Calculated properties

With HSE06, we obtain for inverse spinel Ga$_{2}$CoO$_{4}$ [Imma, no. 74] (based on the r²SCAN + U crystal structure) a calculated smallest direct band-gap energy E$_{g}$,dir of 2.62 eV.
As measured, ZnSnSb2 (I-42d) has a band gap of 0.4 eV (chalcopyrite). With r2SCAN0, we obtain for ZnSnSb2 [I-42d] a calculated smallest direct band-gap energy E$_{g}$,dir of 1.35 eV.
Calculations on Hg$_{3}$AsS$_{4}$Br [P6$_{3}$mc, no. 186] (structure relaxed at the r²SCAN level) with DD-r2SCANH with spin-orbit coupling yield a calculated smallest direct band-gap energy E$_{g}$,dir of 2.87 eV.
Calculations on BaH$_{2}$ [Pnma, no. 62] with B3LYP yield a calculated smallest direct band-gap energy E$_{g}$,dir of 5.07 eV.
In the lab, Mn3Sm2Sb4S12 (C2/m) shows an optical gap of 1.5 eV. Calculations on Mn$_{3}$Sm$_{2}$Sb$_{4}$S$_{12}$ [C2/m, no. 12] (structure relaxed at the r²SCAN level) with B3LYP (remark: 4f levels left out) yield a calculated smallest direct band-gap energy E$_{g}$,dir of 2.42 eV.
As measured, AlCuSe2 (I-42d) has a band gap of 2.67 eV (chalcopyrite). Calculations on chalcopyrite AlCuSe$_{2}$ (structure relaxed at the r²SCAN level) with r2SCAN0 yield a calculated smallest direct band-gap energy E$_{g}$,dir of 3.26 eV.
Calculations on Li2SiO3 [Cmc21] (on the r2SCAN structure) with PBE0 yield a calculated smallest direct band-gap energy E$_{g}$,dir of 8.25 eV.
When Sc2O3 (Ia-3) is measured, the band gap is 6.0 eV (cubic). With rVV10, we obtain for bixbyite Sc$_{2}$O$_{3}$ a calculated smallest direct band-gap energy E$_{g}$,dir of 3.81 eV.